Relaxed structures from a DFT study of Mg on Si's site at the C core of the basal 90° Shockley partial in SiC (P63mc)

They can include metastable forms and reference structures, such as a clean host or a free molecule. Learned potentials proposed many of the starting structures, and made any amorphous part.

The defect in the dipole's cell (C448MgSi447), relaxed in r2SCAN:
896
Lattice="19.5527 -20.1928 -1.5565 17.7566 20.1928 1.5522 0 0 12.3107" pbc="T T T"
C 8.899 -5.508 -0.067
C 17.578 -17.965 -0.012
Si 19.368 -17.34 -0.006
C 19.453 -15.448 -0.008
Si 15.938 -14.797 -0.01
Si 21.241 -14.82 -0.008
C 15.97 -12.907 -0.011
C 21.283 -12.918 -0.01
Si 14.206 -12.279 -0.012
Si 19.512 -12.287 -0.01
Si 24.85 -12.299 -0.016
C 14.206 -10.406 -0.014
C 19.521 -10.395 -0.011
C 24.864 -10.389 -0.012
Si 12.431 -9.797 -0.015
Si 17.743 -9.767 -0.011
Si 28.433 -9.754 -0.014
Si 23.083 -9.75 -0.011
C 12.415 -7.924 -0.022
C 17.723 -7.875 -0.012
C 23.076 -7.84 -0.009
C 28.443 -7.825 -0.008
Si 8.888 -7.359 -0.037
Si 14.177 -7.294 -0.015
Si 19.491 -7.241 -0.011
Si 24.859 -7.193 -0.008
Si 30.236 -7.202 -0.016
C 14.139 -5.421 -0.014
C 19.439 -5.351 -0.01
C 24.83 -5.282 -0.004
C 30.263 -5.285 -0.02
Si 10.661 -4.905 -0.025
Si 5.416 -4.811 -0.022
Si 15.881 -4.755 -0.01
Si 21.203 -4.705 -0.01
Si 32.084 -4.688 -0.011
Si 26.62 -4.615 0.031
C 10.689 -3.078 -0.023
C 5.503 -2.921 -0.02
C 15.783 -2.864 -0.005
C 21.087 -2.81 -0.013
C 32.166 -2.782 -0.016
Si 13.998 -2.268 0.001
Si 3.799 -2.235 0.012
Si 19.267 -2.198 -0.009
Si 24.642 -2.114 0.011
Si 30.377 -2.107 -0.028
C 13.776 -0.381 0.009
C 19.055 -0.313 -0.006
C 36.014 -0.303 -0.004
C 26.565 -2.681 0.091
C 4.069 -0.341 0.075
Si 11.959 0.183 0.083
Si 5.935 0.265 0.114
Si 27.169 0.537 0.371
Mg 9.257 0.245 1.084
C 8.102 -3.014 1.354
Si 25.077 0.535 1.403
C 20.229 -17.978 1.536
Si 22.035 -17.356 1.541
C 22.117 -15.461 1.533
C 16.805 -15.433 1.528
Si 18.583 -14.808 1.529
Si 23.916 -14.841 1.528
C 13.325 -12.886 1.528
C 18.623 -12.912 1.528
C 23.952 -12.93 1.526
Si 16.857 -12.283 1.527
Si 22.177 -12.29 1.528
C 11.55 -10.415 1.525
C 16.861 -10.401 1.526
C 22.19 -10.39 1.528
C 27.539 -10.398 1.525
Si 9.774 -9.812 1.523
Si 15.086 -9.782 1.526
Si 20.408 -9.76 1.528
Si 25.76 -9.746 1.527
C 9.767 -7.948 1.51
C 15.067 -7.9 1.524
C 20.392 -7.861 1.529
C 25.763 -7.825 1.53
Si 11.535 -7.335 1.524
Si 16.827 -7.26 1.527
Si 22.168 -7.222 1.529
Si 27.55 -7.183 1.535
C 11.518 -5.477 1.527
C 6.269 -5.448 1.514
C 16.777 -5.376 1.529
C 22.12 -5.328 1.53
C 27.559 -5.264 1.547
Si 8.046 -4.876 1.454
Si 13.256 -4.805 1.527
Si 18.53 -4.727 1.529
Si 23.893 -4.673 1.533
Si 29.387 -4.653 1.533
C 2.897 -2.866 1.542
C 13.191 -2.931 1.537
C 18.416 -2.834 1.531
C 23.776 -2.779 1.535
C 29.457 -2.757 1.533
Si 6.395 -2.362 1.518
Si 11.424 -2.338 1.527
Si 16.613 -2.22 1.537
Si 21.939 -2.174 1.531
Si 33.12 -2.173 1.528
C 16.387 -0.336 1.55
C 21.691 -0.292 1.528
C 33.362 -0.28 1.501
Si 19.891 0.328 1.537
Si 35.163 0.337 1.525
Si 29.926 0.394 1.524
C 14.369 2.168 1.545
C 19.721 2.22 1.539
C 8.877 2.272 1.467
Si 10.686 2.757 1.528
Si 16.142 2.816 1.542
Si 21.465 2.865 1.538
Si 31.857 2.893 1.544
C 5.243 4.709 1.541
C 10.683 4.674 1.534
C 16.06 4.708 1.541
C 21.392 4.75 1.544
C 31.92 4.778 1.544
Si 7.051 5.331 1.517
Si 12.459 5.316 1.54
Si 17.831 5.352 1.541
Si 28.424 5.456 1.548
C 7.073 7.249 1.53
C 12.442 7.23 1.541
C 17.794 7.249 1.542
C 23.116 7.283 1.546
C 28.425 7.32 1.542
Si 10.653 7.86 1.539
Si 16.008 7.867 1.542
Si 21.339 7.887 1.544
Si 26.65 7.913 1.547
C 10.658 9.779 1.542
C 16.006 9.763 1.543
C 21.329 9.766 1.542
C 26.644 9.774 1.537
Si 14.229 10.402 1.544
Si 19.558 10.396 1.543
Si 24.868 10.382 1.539
C 14.253 12.31 1.547
C 19.575 12.288 1.544
C 24.869 12.251 1.534
Si 16.042 12.93 1.547
Si 21.351 12.9 1.542
C 16.1 14.825 1.55
C 21.396 14.784 1.543
Si 27.662 -2.091 1.607
C 11.195 -0.525 1.575
C 1.351 -0.314 1.552
Si 3.156 0.31 1.57
Si 14.557 0.273 1.573
C 3.347 2.2 1.556
C 30.082 2.288 1.558
C 24.909 2.387 1.55
Si 5.172 2.81 1.554
Si 26.66 2.991 1.602
C 26.663 4.846 1.573
Si 23.143 5.403 1.55
Si 17.895 15.451 1.55
C 18.01 17.348 1.557
Si 16.26 17.995 1.553
C 28.156 -0.238 1.737
C 6.797 -0.523 1.788
C 8.132 -0.6 2.663
Si 8.828 -2.374 2.921
Si 8.885 -7.345 3.044
C 8.883 -5.484 3.019
Si 24.683 -2.117 3.043
C 24.409 -0.236 3
C 30.821 -0.248 3.015
Si 22.552 0.361 3.047
Si 7.925 2.78 2.983
C 17.574 -17.964 3.067
Si 19.364 -17.34 3.072
C 19.451 -15.447 3.07
Si 15.948 -14.783 3.068
Si 21.239 -14.819 3.07
C 15.977 -12.9 3.068
C 21.281 -12.917 3.067
Si 14.208 -12.281 3.068
Si 19.51 -12.287 3.068
Si 24.851 -12.299 3.064
C 14.208 -10.409 3.066
C 19.52 -10.395 3.067
C 24.865 -10.389 3.066
Si 12.434 -9.801 3.063
Si 17.742 -9.768 3.067
Si 23.083 -9.75 3.067
Si 28.433 -9.753 3.067
C 12.422 -7.935 3.058
C 17.722 -7.876 3.066
C 23.077 -7.84 3.068
C 28.443 -7.825 3.075
Si 14.178 -7.293 3.063
Si 19.49 -7.241 3.067
Si 24.859 -7.195 3.069
Si 30.237 -7.202 3.076
C 14.141 -5.42 3.064
C 19.437 -5.352 3.069
C 24.833 -5.285 3.069
C 30.265 -5.286 3.084
Si 5.418 -4.813 3.064
Si 10.627 -4.846 3.05
Si 15.879 -4.751 3.068
Si 21.201 -4.706 3.069
Si 32.09 -4.695 3.075
Si 26.623 -4.617 3.075
C 10.586 -2.963 3.058
C 5.511 -2.929 3.068
C 15.777 -2.859 3.075
C 21.081 -2.815 3.068
C 32.186 -2.801 3.079
C 26.573 -2.685 3.078
Si 13.985 -2.255 3.078
Si 3.795 -2.242 3.079
Si 19.264 -2.199 3.071
Si 30.415 -2.111 3.07
C 13.7 -0.374 3.134
C 3.983 -0.343 3.109
C 19.044 -0.316 3.068
C 36.004 -0.301 3.076
Si 11.79 0.19 3.143
Si 0.505 0.324 3.094
Si 17.242 0.308 3.079
Si 32.564 0.361 3.053
C 11.636 2.104 3.076
C 6.057 2.154 3.081
C 17.064 2.202 3.077
C 22.351 2.247 3.079
C 32.71 2.255 3.077
C 27.525 2.376 3.148
Si 13.431 2.77 3.082
Si 18.819 2.842 3.075
Si 24.068 2.93 3.1
Si 34.484 2.87 3.078
Si 29.275 2.998 3.093
C 7.933 4.692 3.055
C 13.367 4.675 3.079
C 18.736 4.729 3.079
C 24.028 4.801 3.1
C 29.298 4.849 3.083
Si 9.75 5.293 3.068
Si 15.148 5.33 3.081
Si 20.496 5.373 3.081
Si 25.78 5.444 3.106
Si 31.069 5.434 3.082
C 9.755 7.221 3.078
C 15.118 7.236 3.081
C 20.46 7.262 3.081
C 25.768 7.31 3.09
Si 7.975 7.875 3.075
Si 13.33 7.861 3.081
Si 18.68 7.877 3.081
Si 23.992 7.903 3.085
Si 29.31 7.915 3.082
C 13.331 9.769 3.084
C 18.672 9.765 3.081
C 23.984 9.77 3.079
Si 11.553 10.423 3.082
Si 16.898 10.398 3.082
Si 22.212 10.391 3.08
C 11.57 12.347 3.086
C 16.921 12.298 3.084
C 22.222 12.274 3.08
Si 18.702 12.919 3.084
Si 23.996 12.871 3.073
Si 13.368 12.953 3.084
C 18.759 14.81 3.087
C 13.415 14.853 3.086
Si 20.544 15.43 3.085
Si 15.225 15.468 3.088
C 15.332 17.367 3.089
Si 18.917 17.981 3.096
Si 5.769 0.272 3.166
Si 27.875 0.564 3.443
Si 8.318 0.256 4.354
C 8.06 -3.019 4.505
Si 29.97 0.539 4.473
C 8.775 2.109 4.518
C 20.228 -17.977 4.611
Si 22.032 -17.354 4.616
C 22.115 -15.46 4.609
C 16.803 -15.436 4.607
Si 18.582 -14.809 4.609
Si 23.913 -14.84 4.604
C 13.322 -12.893 4.607
C 18.622 -12.913 4.607
C 23.95 -12.93 4.602
Si 16.856 -12.283 4.607
Si 22.176 -12.29 4.605
C 11.55 -10.415 4.602
C 16.861 -10.4 4.606
C 22.19 -10.39 4.606
C 27.539 -10.4 4.603
Si 9.774 -9.813 4.598
Si 15.086 -9.78 4.604
Si 20.409 -9.759 4.606
Si 25.76 -9.746 4.605
C 9.768 -7.949 4.583
C 15.066 -7.898 4.603
C 20.394 -7.859 4.606
C 25.762 -7.824 4.608
Si 11.533 -7.331 4.588
Si 16.827 -7.259 4.605
Si 22.171 -7.22 4.607
Si 27.546 -7.173 4.614
C 6.26 -5.464 4.596
C 11.514 -5.47 4.582
C 16.776 -5.375 4.607
C 22.127 -5.323 4.607
C 27.536 -5.239 4.626
Si 8.025 -4.876 4.56
Si 13.254 -4.806 4.6
Si 18.529 -4.727 4.607
Si 23.905 -4.666 4.606
Si 29.341 -4.602 4.609
C 2.898 -2.862 4.619
C 13.188 -2.926 4.608
C 18.415 -2.835 4.61
C 23.811 -2.764 4.598
C 29.339 -2.628 4.605
Si 11.421 -2.373 4.62
Si 6.383 -2.294 4.615
Si 16.615 -2.219 4.612
Si 21.951 -2.171 4.6
Si 33.131 -2.174 4.61
C 1.362 -0.315 4.641
C 16.406 -0.333 4.618
C 21.692 -0.292 4.577
C 33.363 -0.282 4.607
Si 14.592 0.282 4.628
Si 19.89 0.328 4.597
Si 35.161 0.338 4.618
Si 25.117 0.388 4.598
C 3.361 2.194 4.641
C 14.389 2.176 4.616
C 19.716 2.22 4.613
C 24.955 2.285 4.631
C 30.14 2.39 4.622
Si 10.673 2.683 4.595
Si 5.192 2.798 4.639
Si 16.153 2.822 4.615
Si 21.458 2.865 4.615
Si 31.891 2.935 4.618
C 10.648 4.622 4.611
C 5.249 4.702 4.625
C 16.067 4.712 4.618
C 21.39 4.751 4.619
C 26.66 4.833 4.649
C 31.94 4.807 4.619
Si 7.054 5.324 4.602
Si 12.446 5.295 4.614
Si 17.835 5.355 4.618
Si 23.137 5.416 4.626
Si 28.424 5.445 4.631
C 7.074 7.245 4.615
C 12.433 7.217 4.618
C 17.797 7.251 4.62
C 23.113 7.29 4.623
C 28.425 7.313 4.623
Si 10.651 7.861 4.616
Si 16.011 7.869 4.619
Si 21.337 7.89 4.62
Si 26.65 7.912 4.626
C 10.658 9.779 4.621
C 16.007 9.765 4.62
C 21.327 9.768 4.619
C 26.643 9.772 4.615
Si 14.23 10.405 4.621
Si 19.557 10.397 4.62
Si 24.869 10.383 4.616
C 14.253 12.313 4.623
C 19.574 12.288 4.622
C 24.869 12.254 4.611
Si 16.042 12.931 4.623
Si 21.35 12.9 4.62
C 16.099 14.826 4.626
C 21.396 14.783 4.621
Si 17.895 15.452 4.626
C 18.009 17.351 4.632
Si 16.256 17.996 4.63
Si 27.38 -2.062 4.673
C 6.569 -0.391 4.719
Si 3.179 0.304 4.67
Si 26.666 2.972 4.675
C 11.018 -0.543 4.82
C 26.893 -0.231 4.798
C 9.483 -0.553 5.513
Si 8.979 -2.388 5.972
C 17.578 -17.965 6.143
Si 19.367 -17.341 6.149
C 19.452 -15.448 6.148
Si 15.938 -14.797 6.145
Si 21.239 -14.82 6.148
C 15.97 -12.907 6.145
C 21.281 -12.918 6.145
Si 14.206 -12.279 6.144
Si 19.511 -12.287 6.145
Si 24.851 -12.302 6.14
C 14.206 -10.407 6.142
C 19.521 -10.395 6.144
C 24.865 -10.391 6.143
Si 12.431 -9.797 6.14
Si 17.743 -9.767 6.144
Si 23.084 -9.751 6.144
Si 28.434 -9.753 6.142
C 12.416 -7.924 6.135
C 17.724 -7.875 6.143
C 23.077 -7.841 6.146
C 28.444 -7.825 6.147
Si 8.886 -7.358 6.12
Si 14.175 -7.289 6.141
Si 19.492 -7.241 6.145
Si 24.859 -7.193 6.147
Si 30.237 -7.202 6.139
C 8.894 -5.51 6.093
C 14.136 -5.412 6.143
C 19.44 -5.351 6.145
C 30.263 -5.285 6.135
Si 10.65 -4.894 6.132
Si 5.41 -4.814 6.133
Si 15.879 -4.752 6.145
Si 21.204 -4.705 6.145
Si 32.084 -4.688 6.144
C 10.656 -3.062 6.141
C 5.489 -2.928 6.135
C 21.089 -2.81 6.142
C 32.166 -2.782 6.139
Si 13.994 -2.258 6.15
Si 19.269 -2.198 6.146
Si 30.377 -2.107 6.127
C 19.058 -0.313 6.148
C 24.232 -0.26 6.102
C 30.644 -0.216 6.079
Si 22.488 0.351 6.127
Si 32.498 0.371 6.125
C 11.682 2.119 6.137
C 22.342 2.247 6.15
Si 7.944 2.743 6.105
Si 13.46 2.792 6.147
C 7.95 4.661 6.136
Si 9.755 5.288 6.147
C 24.831 -5.282 6.152
Si 26.62 -4.615 6.186
C 15.779 -2.861 6.151
C 26.565 -2.681 6.247
Si 3.79 -2.236 6.167
Si 24.642 -2.114 6.166
C 13.786 -0.371 6.172
C 4.041 -0.342 6.233
C 36.014 -0.303 6.151
Si 11.99 0.224 6.203
Si 0.5 0.324 6.169
Si 17.244 0.31 6.158
C 6.088 2.152 6.195
C 17.064 2.203 6.157
C 32.698 2.256 6.156
C 27.513 2.354 6.227
Si 18.821 2.84 6.155
Si 24.062 2.934 6.153
Si 29.267 2.946 6.176
Si 34.48 2.867 6.16
C 13.377 4.687 6.154
C 18.737 4.729 6.158
C 24.025 4.803 6.158
C 29.292 4.818 6.168
Si 15.155 5.337 6.155
Si 20.497 5.372 6.159
Si 25.78 5.441 6.18
Si 31.062 5.422 6.16
C 9.756 7.217 6.154
C 15.121 7.24 6.157
C 20.461 7.262 6.16
C 25.767 7.308 6.166
Si 7.976 7.875 6.152
Si 13.332 7.86 6.155
Si 18.681 7.877 6.159
Si 23.992 7.902 6.162
Si 29.31 7.916 6.159
C 13.333 9.767 6.158
C 18.672 9.765 6.159
C 23.983 9.769 6.156
Si 11.556 10.418 6.16
Si 16.898 10.399 6.16
Si 22.211 10.389 6.158
C 11.576 12.336 6.164
C 16.921 12.298 6.162
C 22.218 12.27 6.157
Si 13.371 12.95 6.164
Si 18.702 12.919 6.161
Si 23.993 12.864 6.152
C 13.421 14.85 6.168
C 18.758 14.811 6.164
Si 20.544 15.432 6.163
Si 15.228 15.467 6.166
C 15.339 17.365 6.17
Si 18.918 17.982 6.174
Si 5.905 0.256 6.297
Si 27.168 0.537 6.526
Si 9.414 0.212 7.338
C 8.073 -3.027 7.517
Si 8.034 -4.878 7.61
Si 25.077 0.535 7.558
C 8.966 2.105 7.576
C 20.228 -17.978 7.692
Si 22.034 -17.357 7.696
C 22.115 -15.462 7.688
C 16.805 -15.433 7.684
Si 18.582 -14.808 7.685
Si 23.914 -14.843 7.682
C 13.325 -12.886 7.683
C 18.623 -12.912 7.684
C 23.95 -12.932 7.68
Si 16.856 -12.283 7.682
Si 22.176 -12.29 7.683
C 11.55 -10.416 7.68
C 16.861 -10.401 7.681
C 22.19 -10.39 7.683
C 27.54 -10.399 7.679
Si 9.774 -9.812 7.678
Si 15.086 -9.781 7.681
Si 20.408 -9.76 7.683
Si 25.761 -9.747 7.682
C 9.768 -7.948 7.665
C 15.067 -7.899 7.677
C 20.393 -7.861 7.684
C 25.763 -7.826 7.685
Si 11.534 -7.332 7.678
Si 16.828 -7.26 7.681
Si 22.168 -7.222 7.684
Si 27.55 -7.183 7.691
C 6.26 -5.456 7.67
C 11.515 -5.472 7.678
C 16.778 -5.375 7.682
C 22.121 -5.328 7.685
C 27.559 -5.264 7.702
Si 13.248 -4.794 7.679
Si 18.531 -4.727 7.684
Si 23.893 -4.673 7.688
Si 29.387 -4.653 7.688
C 2.892 -2.87 7.699
C 13.175 -2.903 7.689
C 18.418 -2.834 7.685
C 23.777 -2.779 7.69
C 29.457 -2.757 7.689
Si 6.371 -2.36 7.676
Si 11.404 -2.318 7.671
Si 16.618 -2.219 7.689
Si 21.94 -2.173 7.686
Si 33.12 -2.173 7.683
C 11.159 -0.427 7.729
C 1.343 -0.315 7.711
C 16.399 -0.333 7.704
C 21.692 -0.292 7.683
C 33.363 -0.281 7.657
Si 3.146 0.307 7.73
Si 14.581 0.282 7.722
Si 19.892 0.328 7.692
Si 35.163 0.336 7.681
Si 29.927 0.394 7.679
C 3.349 2.198 7.713
C 14.38 2.176 7.7
C 19.721 2.221 7.694
C 30.082 2.288 7.714
C 24.908 2.387 7.706
Si 5.176 2.807 7.709
Si 10.753 2.761 7.67
Si 16.15 2.821 7.697
Si 21.465 2.865 7.693
Si 31.857 2.893 7.7
C 5.244 4.706 7.699
C 10.685 4.663 7.688
C 16.064 4.712 7.696
C 21.392 4.75 7.699
C 26.663 4.846 7.728
C 31.92 4.778 7.699
Si 7.053 5.318 7.672
Si 12.467 5.317 7.694
Si 17.834 5.355 7.696
Si 23.143 5.403 7.705
Si 28.424 5.455 7.703
C 7.075 7.239 7.687
C 12.442 7.228 7.696
C 17.796 7.251 7.697
C 23.116 7.282 7.702
C 28.424 7.319 7.697
Si 10.653 7.857 7.694
Si 16.01 7.869 7.697
Si 21.339 7.887 7.699
Si 26.65 7.913 7.703
C 10.658 9.777 7.698
C 16.007 9.765 7.699
C 21.328 9.765 7.697
C 26.644 9.774 7.693
Si 14.229 10.403 7.699
Si 19.557 10.396 7.698
Si 24.868 10.381 7.694
C 24.868 12.249 7.689
C 14.253 12.31 7.702
C 19.573 12.287 7.7
Si 16.042 12.93 7.702
Si 21.348 12.898 7.697
C 16.1 14.825 7.705
C 21.391 14.781 7.698
Si 17.896 15.45 7.705
C 18.01 17.348 7.711
Si 16.26 17.995 7.708
Si 27.662 -2.091 7.762
Si 26.66 2.99 7.757
C 6.724 -0.52 7.901
C 28.156 -0.238 7.892
C 8.239 -0.516 8.565
Si 8.816 -2.346 9.054
Si 7.94 2.728 9.14
C 17.573 -17.964 9.223
Si 19.364 -17.339 9.227
C 19.45 -15.447 9.225
Si 15.948 -14.783 9.223
Si 21.238 -14.818 9.225
C 15.977 -12.899 9.223
C 21.281 -12.917 9.222
Si 14.208 -12.281 9.223
Si 19.51 -12.287 9.223
Si 24.851 -12.3 9.215
C 14.208 -10.409 9.22
C 19.52 -10.395 9.223
C 24.865 -10.39 9.221
Si 12.434 -9.801 9.217
Si 17.742 -9.768 9.221
Si 23.083 -9.751 9.222
Si 28.433 -9.754 9.221
C 12.423 -7.934 9.211
C 17.722 -7.876 9.221
C 23.077 -7.841 9.223
C 28.444 -7.825 9.23
Si 8.886 -7.346 9.198
Si 14.179 -7.292 9.214
Si 19.491 -7.241 9.222
Si 24.859 -7.195 9.224
Si 30.237 -7.202 9.231
C 8.883 -5.485 9.171
C 14.142 -5.417 9.211
C 19.438 -5.352 9.223
C 24.833 -5.285 9.224
C 30.265 -5.286 9.24
Si 5.414 -4.818 9.219
Si 10.624 -4.841 9.195
Si 15.882 -4.751 9.22
Si 21.201 -4.707 9.224
Si 32.091 -4.696 9.23
Si 26.623 -4.617 9.231
C 5.502 -2.938 9.229
C 10.582 -2.948 9.198
C 15.783 -2.858 9.224
C 21.082 -2.815 9.224
C 32.186 -2.801 9.234
C 26.573 -2.685 9.233
Si 13.996 -2.255 9.227
Si 3.789 -2.247 9.238
Si 19.266 -2.199 9.226
Si 24.683 -2.118 9.199
Si 30.415 -2.111 9.226
C 19.046 -0.316 9.224
C 36.002 -0.301 9.233
C 24.409 -0.236 9.155
C 30.821 -0.248 9.17
Si 17.246 0.309 9.235
Si 22.552 0.361 9.202
Si 32.564 0.361 9.208
C 6.066 2.133 9.232
C 11.662 2.115 9.238
C 17.064 2.203 9.235
C 22.351 2.247 9.235
C 32.71 2.254 9.233
Si 13.451 2.782 9.242
Si 18.82 2.842 9.232
Si 34.484 2.87 9.233
Si 29.275 2.997 9.248
C 7.95 4.648 9.19
C 13.373 4.681 9.235
C 18.736 4.73 9.235
C 29.298 4.849 9.238
Si 9.757 5.282 9.224
Si 15.153 5.334 9.236
Si 20.496 5.373 9.237
Si 31.069 5.434 9.237
C 9.755 7.212 9.232
C 15.12 7.238 9.236
C 20.461 7.262 9.237
C 25.768 7.31 9.245
Si 7.976 7.874 9.227
Si 13.331 7.86 9.238
Si 18.68 7.877 9.237
Si 23.992 7.902 9.24
Si 29.31 7.914 9.237
C 13.332 9.768 9.239
C 18.672 9.765 9.237
C 23.983 9.769 9.234
Si 11.554 10.422 9.238
Si 16.898 10.398 9.238
Si 22.211 10.39 9.236
C 11.57 12.347 9.241
C 16.92 12.298 9.24
C 22.219 12.271 9.235
Si 18.701 12.918 9.24
Si 23.992 12.867 9.228
Si 13.369 12.952 9.24
C 18.757 14.809 9.243
C 13.415 14.853 9.241
Si 20.542 15.428 9.24
Si 15.225 15.468 9.243
C 15.332 17.366 9.245
C 13.722 -0.372 9.273
C 3.973 -0.348 9.273
Si 5.762 0.243 9.304
Si 11.865 0.213 9.3
Si 0.503 0.323 9.253
C 27.525 2.376 9.303
Si 24.068 2.929 9.255
C 24.027 4.801 9.255
Si 25.78 5.443 9.262
Si 18.914 17.98 9.252
Si 27.875 0.564 9.598
Si 8.337 0.225 10.349
C 8.066 -3.008 10.645
Si 29.97 0.539 10.628
C 9.769 -7.949 10.737
Si 11.534 -7.332 10.74
C 11.518 -5.469 10.728
Si 8.03 -4.876 10.708
C 21.692 -0.292 10.733
C 8.791 2.08 10.688
Si 7.055 5.318 10.744
C 20.228 -17.976 10.765
Si 22.033 -17.353 10.77
C 22.116 -15.459 10.762
C 16.803 -15.435 10.763
Si 18.582 -14.809 10.764
Si 23.916 -14.84 10.757
C 13.322 -12.892 10.762
C 18.623 -12.913 10.763
C 23.952 -12.93 10.755
Si 16.857 -12.283 10.763
Si 22.177 -12.29 10.76
C 11.55 -10.415 10.757
C 16.861 -10.4 10.761
C 22.19 -10.39 10.761
C 27.538 -10.401 10.756
Si 9.774 -9.813 10.752
Si 15.086 -9.78 10.758
Si 20.409 -9.759 10.761
Si 25.76 -9.746 10.76
C 15.066 -7.898 10.756
C 20.394 -7.859 10.761
C 25.762 -7.824 10.764
Si 16.827 -7.26 10.759
Si 22.17 -7.219 10.762
Si 27.545 -7.174 10.769
C 6.264 -5.461 10.751
C 16.777 -5.375 10.76
C 22.127 -5.323 10.762
C 27.536 -5.24 10.781
Si 13.264 -4.816 10.752
Si 18.53 -4.727 10.762
Si 23.905 -4.666 10.761
Si 29.341 -4.602 10.765
C 2.898 -2.863 10.78
C 13.213 -2.94 10.755
C 18.416 -2.835 10.764
C 23.81 -2.764 10.753
C 29.339 -2.628 10.761
Si 11.458 -2.409 10.759
Si 6.387 -2.299 10.763
Si 16.616 -2.22 10.767
Si 21.95 -2.171 10.756
Si 33.13 -2.174 10.765
Si 27.38 -2.062 10.829
C 6.622 -0.403 10.848
C 1.363 -0.315 10.801
C 16.407 -0.335 10.773
C 33.362 -0.282 10.763
Si 3.18 0.304 10.826
Si 14.595 0.281 10.787
Si 19.89 0.328 10.754
Si 35.16 0.338 10.775
Si 25.117 0.388 10.754
C 3.363 2.193 10.793
C 14.386 2.174 10.778
C 19.716 2.22 10.77
C 24.955 2.285 10.787
C 30.14 2.39 10.777
Si 10.681 2.678 10.759
Si 5.194 2.792 10.789
Si 16.152 2.821 10.775
Si 21.458 2.865 10.771
Si 31.89 2.935 10.774
Si 26.666 2.972 10.83
C 10.649 4.617 10.769
C 5.25 4.696 10.774
C 16.066 4.711 10.774
C 21.39 4.751 10.775
C 26.66 4.832 10.804
C 31.94 4.807 10.775
Si 12.446 5.293 10.773
Si 17.835 5.354 10.774
Si 23.137 5.416 10.782
Si 28.424 5.445 10.786
C 7.074 7.241 10.757
C 12.432 7.215 10.774
C 17.796 7.25 10.775
C 23.112 7.29 10.779
C 28.425 7.313 10.778
Si 10.65 7.859 10.772
Si 16.01 7.868 10.775
Si 21.337 7.89 10.776
Si 26.65 7.911 10.781
C 10.658 9.778 10.774
C 16.006 9.765 10.777
C 21.327 9.767 10.775
C 26.644 9.772 10.77
Si 14.229 10.405 10.777
Si 19.557 10.396 10.776
Si 24.869 10.382 10.771
C 14.253 12.313 10.779
C 19.573 12.287 10.778
C 24.869 12.253 10.766
Si 16.042 12.931 10.779
Si 21.348 12.898 10.775
C 16.099 14.826 10.781
C 21.393 14.78 10.777
Si 17.895 15.452 10.783
C 18.008 17.35 10.79
Si 16.256 17.995 10.787
C 11.07 -0.57 10.892
C 26.893 -0.231 10.954
C 9.606 -0.694 11.28
Si 9.024 -2.412 12.106
C 30.643 -0.216 12.235
C 24.232 -0.26 12.258
Si 0.5 0.325 12.326
Si 17.238 0.308 12.316
Si 22.488 0.351 12.283
Si 32.497 0.371 12.281
C 11.65 2.091 12.306
C 6.085 2.153 12.347
C 17.062 2.201 12.315
C 22.343 2.247 12.305
C 32.698 2.256 12.311
Si 7.934 2.769 12.284
Si 13.439 2.777 12.311
Si 18.819 2.839 12.312
Si 24.062 2.934 12.309
Si 29.267 2.946 12.331
Si 34.48 2.867 12.315
C 7.938 4.687 12.271
C 13.369 4.678 12.311
C 18.736 4.728 12.313
C 24.025 4.803 12.313
C 29.292 4.818 12.324
Si 9.751 5.291 12.304
Si 15.149 5.331 12.311
Si 20.496 5.372 12.315
Si 25.78 5.441 12.336
Si 31.062 5.423 12.315
C 9.756 7.22 12.308
C 15.119 7.236 12.313
C 20.46 7.262 12.315
C 25.768 7.308 12.322
Si 7.975 7.873 12.303
Si 13.331 7.86 12.312
Si 18.68 7.877 12.315
Si 23.992 7.902 12.318
Si 29.31 7.916 12.314
C 13.333 9.767 12.313
C 18.672 9.765 12.315
C 23.984 9.769 12.312
Si 11.555 10.418 12.315
Si 16.898 10.398 12.316
Si 22.211 10.39 12.313
C 11.576 12.335 12.319
C 16.92 12.298 12.318
C 22.22 12.271 12.313
Si 13.371 12.95 12.32
Si 18.702 12.919 12.317
Si 23.995 12.864 12.307
C 13.421 14.849 12.323
C 18.758 14.81 12.32
Si 20.544 15.431 12.319
Si 15.228 15.467 12.322
C 15.338 17.365 12.326
Si 18.917 17.981 12.332
C 27.513 2.354 12.382
